Calculated properties

6-cation-layer free-standing (10-10) slab of hexagonal wurtzite ZnO (P63mc), 2×1 supercell, 2 HF adsorbed on each surface per 34 Å² cell by r2SCAN+rVV10 (remark: not checked against measurements) -> specific surface energy (mean of both faces, relative to the crystal and free HF at 0 K) -0.2 J m⁻², formation energy from bulk wurtzite (P63mc) and free HF molecules at 0 K -40.2 meV per cation, adsorption energy per HF relative to the bare film (negative if favorable) -1.597 eV
freestanding ZrO2 membrane with (111) faces and 5 cation layers, derived from the monoclinic P21/c polymorph, +1.5% in-plane biaxial strain, unpassivated by r2SCAN+rVV10 (remark: not checked against measurements) -> specific surface energy (mean of both faces, relative to the equally strained crystal) 1.6 J m⁻², excess energy over the strain-free bulk monoclinic polymorph (P21/c) 525.9 meV per cation, E_bulk(parent crystal, same strain) − E_bulk(monoclinic P21/c, unstrained) 14.7 meV per cation, absolute vacuum-level difference between the two surfaces 0.00 eV
a free-standing (001) film of 6 cation layers cut from polar orthorhombic (Pca21) Hf0.5Zr0.5O2, polar axis c, Hf and Zr in alternate planes, with 4 H2O taken up on each face and 1 × (H⁺ taken off on the positive face and H⁺ added on the negative face) per 26 Å² cell by HSE06 on r2SCAN+rVV10 geometries (remark: not checked against measurements) -> specific surface energy (mean of both faces, relative to the crystal and free H2O at 0 K) -0.7 J m⁻², E_form from bulk monoclinic P21/c and free molecular H2O at 0 K -133.9 meV per cation, E(parent bulk) − E(monoclinic P21/c bulk) 67.1 meV per cation
c-HfO2 (100) slab in vacuum (Fm-3m, 2 cation layers), uncovered surfaces, symmetry kept fixed by r2SCAN on r2SCAN+rVV10 geometries (remark: not checked against measurements; keeps its phase only while its symmetry is held) -> specific surface energy (mean of both faces) 3.1 J m⁻², energy with respect to the bulk monoclinic (P21/c) phase 2661.0 meV per cation, absolute vacuum-level difference between the two surfaces 0.00 eV
Ni2Al3 (space group P-3m1), (10-10) surface, outer planes as cut: AlNi/AlNi/Al/AlNi at depths of 0.0/1.2/2.3/3.5 Å, axes: 4.0 × 4.0 × 4.9 Å by rev-vdW-DF2 (remark: not checked against measurements) -> specific surface energy (at mid-range chemical potentials) 2.2 J m⁻², specific surface energy (Al-poor limit) 2.1 J m⁻², specific surface energy (Al-rich limit) 2.3 J m⁻²
theta-Al2O3 (010) slab model (space group C2/m, 12 cation layers, no substrate), clean slab, indexed to a 11.8 × 2.9 × 5.6 Å bulk cell by r2SCAN+rVV10 (remark: not checked against measurements) -> specific surface energy (mean of both faces) 2.3 J m⁻², energy relative to the bulk α (corundum, R-3c) phase 458.2 meV per cation, energy of the crystal that it was cut from relative to the bulk α (corundum, R-3c) phase 76.9 meV per cation, absolute vacuum-level difference between the two surfaces 0.14 eV
Ru (space group P63/mmc), (20-21) surface, unreconstructed, terrace ending in a close pair of planes, vicinal to (10-10), second lowest-energy edge termination in PBEsol, whose least coordinated atom is Ru with 6 neighbours by RPBE on rescaled PBEsol geometries (remark: not checked against measurements) -> specific surface energy 3.0 J m⁻²
monoclinic AlCu (space group #12), (110) facet, outer planes as cut: Al/Cu/Cu/Cu at depths of 0.0/0.2/0.6/1.0 Å, axes: 12.1 × 4.1 × 6.9 Å by r2SCAN+rVV10//rev-vdW-DF2 (remark: not checked against measurements) -> specific surface energy (at mid-range chemical potentials) 1.9 J m⁻²
unsupported (110) thin film of fluorite-structured CeO2 (Fm-3m) with 8 cation layers, with 4 adsorbed HF per face in a 42 Å² surface unit cell by LDA on r2SCAN+rVV10 geometries (remark: not checked against measurements) -> specific surface energy (mean of both faces, relative to the crystal and free HF at 0 K) -1.1 J m⁻², energy relative to the bulk cubic (fluorite, Fm-3m) phase and free HF at 0 K -372.8 meV per cation, adsorption energy per HF relative to the bare film (negative if favorable) -1.617 eV
PtAl2 (space group Fm-3m), (210) surface, outer planes as cut: Pt/Al2/Pt/Al2 at depths of 0.0/0.7/1.3/2.0 Å by rev-vdW-DF2 (remark: not checked against measurements) -> specific surface energy (at mid-range chemical potentials) 1.9 J m⁻², specific surface energy (Al-poor limit) 1.8 J m⁻², specific surface energy (Al-rich limit) 1.9 J m⁻²
WAl5 (space group P6322), (10-11) surface, outer planes as cut: Al/Al/Al/Al at depths of 0.0/0.3/0.6/0.9 Å, number 1 by rising energy of 2 such terminations, which differ deeper down by r2SCAN+rVV10//rev-vdW-DF2 (remark: not checked against measurements) -> specific surface energy (at mid-range chemical potentials) 1.8 J m⁻²
orthorhombic rhodium monosilicide (space group #62), (102) facet, outer planes as cut: Rh/Si/RhSi/Si at depths of 0.0/0.6/0.9/1.3 Å, axes: 5.6 × 3.1 × 6.4 Å by r2SCAN+rVV10//rev-vdW-DF2 (remark: not checked against measurements) -> specific surface energy 2.5 J m⁻²
free-standing (110) film of 10 cation layers cut from zinc blende (F-43m) AlN, clean slab, indexed to a 4.4 × 4.4 × 4.4 Å bulk cell by LDA on r2SCAN+rVV10 geometries (remark: not checked against measurements) -> specific surface energy (mean of both faces) 2.6 J m⁻², energy relative to bulk wurtzite (P63mc) 481.1 meV per cation, energy of the crystal that it was cut from relative to the bulk wurtzite (P63mc) phase 45.3 meV per cation, absolute vacuum-level difference between the two surfaces 0.00 eV
VAl3 (space group I4/mmm), (112) surface, axes: 3.8 × 3.8 × 8.3 Å by r2SCAN+rVV10//rev-vdW-DF2 (remark: not checked against measurements) -> specific surface energy 1.8 J m⁻²
moly disilicide, (3 2 -1) surface, C11b structure, unreconstructed, vicinal to (110), lowest-energy edge termination in PBEsol at midway chemical potentials, whose least coordinated atom is Si with 5 neighbours, stoichiometric by DFT-PBEsol (remark: not checked against measurements) -> specific surface energy 2.6 J m⁻²
cubic titanium(III) nitride (space group #225), (7 -1 1) surface, unreconstructed stepped surface with (100) terraces, edge termination ranked second in stability by PBEsol at midpoint chemical potentials, minimum coordination number 3 (on Ti), N-deficient by 0.5 atoms per period vs. bulk and terraces by LDA on rescaled PBEsol geometries (remark: not checked against measurements) -> specific surface energy (chemical potentials midway between the pure elements' limits) 2.4 J m⁻²